Formula & Symmetry & System & Method & Remark & Result & measured \\
\hline
greenockite (cadmium sulfide) & - & ε_[0001] = -2%, uniaxial & r2SCAN & - & frequency of the lowest Γ-point optical mode (negative values denote imaginary frequencies) 41.92 1/cm; directionally averaged lattice thermal conductivity κL at 300 K 14.08 W/mK; κph(300 K) perpendicular to the c axis 14.10 W/mK; c-axis component of the lattice thermal conductivity tensor at 300 K 14.05 W/mK; lattice thermal conductivity (κxx + κyy + κzz)/3 at 300 K with one isotope per element 14.81 W/mK & unstrained CdS (P63mc): thermal conductivity 20 W/(m K) (300 K, approximate); unstrained CdS (greenockite, P63mc): thermal conductivity 14 W/(m K) (in the basal plane), thermal conductivity 16 W/(m K) (along c) \\
trigonal CaRh₂O₆ & P3̄1m & - & PBEsol & without LO-TO splitting & highest-frequency Γ mode without LO–TO splitting 618 1/cm & - \\
Al5PBi2Sb2 & R3m & - & PBEsol & - & frequency of the lowest Γ-point optical mode (negative values denote imaginary frequencies) 27.60 1/cm & - \\
trigonal SrMgAg₂In₂ & P3̄m1 & - & PBEsol & - & volume 24.1 Å3/atom & - \\